Computed values

scheelite-type YAsO4 (space group I41/a) by PBEsol => directionally averaged hole effective mass (harmonic mean) 1.743 m_0, Voigt–Reuss–Hill shear modulus 73.14 GPa, polycrystalline Young's modulus (Hill) 189.8 GPa, C11 271.4 GPa, C12 129.6 GPa
AuLa2LiO2Se2 (space group P-4m2, No. 115) by PBEsol => directionally averaged hole effective mass (harmonic mean) 0.454 m_0, Voigt–Reuss–Hill shear modulus 34.12 GPa, polycrystalline Young's modulus (Hill) 88.88 GPa, C11 147.1 GPa, C12 51.05 GPa
LaHF2 (space group R3m, No. 160) by r²SCAN+D3(BJ) => directionally averaged hole effective mass (harmonic mean) 2.723 m_0
HgRb2GeSe4 (space group I-4, No. 82) by r²SCAN+D3(BJ) => directionally averaged hole effective mass (harmonic mean) 0.775 m_0